harmonic transition-state theory on RPBE//rev-vdW-DF2 gives the step MoF₆* + H* → MoF₅* + HF* on Mo(321) with a preadsorbed H coverage of 10.8 nm⁻² (slab area 1.11 × 10⁻¹⁴ cm² per cell) (remark: an adsorbed state may be short-lived; a ligand has nearly left the adsorbed molecule; the barrier may be too low, as DFT didn't follow the whole path; only an estimate, as no saddle converged; may be too fast, as any rise to the separated fragments isn't counted) a log10 k_fwd (s⁻¹ per site, unit coverages) at 200 °C of -1.7, a log10 k_fwd (s⁻¹ per site, unit coverages) at 300 °C of 1.1 and a log10 k_fwd (s⁻¹ per site, unit coverages) at 400 °C of 3.0. harmonic transition-state theory on rev-vdW-DF2 predicts that the reaction Ru(Cp)* → Ru* + (Cp)* on Ru(10-11) (remark: this method missed its lab check on barriers; the saddle has no imaginary mode on a rigid slab; the barrier may be too low, as DFT didn't follow the whole path; DFT didn't follow the whole path) has a log10 of the forward rate constant in s⁻¹ at 200 °C of 4.6, a log10 of the forward rate constant in s⁻¹ at 300 °C of 5.9, a log10 of the forward rate constant in s⁻¹ at 400 °C of 6.8 and a log10(k_rev/s⁻¹) at 300 °C, per site at unit coverages of 4.3.